Calculations on platinum (Pt) with PBE yield a free-carrier plasma energy averaged over all directions of 8.481 eV and a direction-averaged ρλ of 3.592 10⁻¹⁶ Ω m². In the lab, Pt (Fm-3m) shows a plasma energy of 5.1 eV.